DFT results

crystal	symmetry	theory	calculated E$_g$ [eV]
Sn$_8$AuAgIr$_2$	I4/mmm	HSE06	0.0